Within r²SCAN, ZrPt3Si4 [Pm] is found to have a cell parameter a of 5.701 Å, a unit cell dimension b of 3.648 Å and a unit-cell edge length c of 6.245 Å. The (11-20) surface of RhCo [P-6m2] (6.6 Å slab) was studied in GGA-PBE, where its mean nearest-neighbour (NN) spacing equals 2.479 Å, its slab thickness between the outermost nuclei equals 5.270 Å and its minimum atomic pair distance r_min equals 2.395 Å. Within PET-OMAD-S (machine-learned potential), Al2PbGeI2 [P3m1] (remark: doubtful: it includes the strain energy of another functional's geometry) is found to have a ΔHf of -0.18 eV per atom. Within HSEsol, Mg2SSe [P3m1] is found to have a computed largest spacing between adjacent energy levels near the Fermi level of 3.531 eV and a computed HOMO-LUMO gap of 3.531 eV. The (10-11) surface of 3R-calcium disilicide [R-3m] (9.7 Å slab) was studied in r²SCAN, where its near-Fermi-level density of states (DOS, window half-width ≈ 0.2 eV) equals 0.521 states/eV per atom. The Ni_Co defect (8-fold site) in CoFe [C2/m] (with 25% nickel) was studied in GGA-PBE, where its near-Fermi-level density of states (DOS, window half-width ≈ 0.4 eV) equals 0.918 states/eV per atom, its DOS spin polarization near EF equals -60.25 %, its total magnetic moment per cell equals 16.51 μB and its maximum spin magnetic moment on a single atom equals 2.702 μB. MgGe3O4 [P21/m] was studied in GGA-PBEsol, where its volume per atom equals 13.0 Å³/atom. Within MACE-MPA-0 (machine-learned potential), the (100) surface of MoAs2 (molybdenum diarsenide) [I4/mmm] (8.4 Å slab) is found to have a surface energy per unit area of 0.75 J m⁻².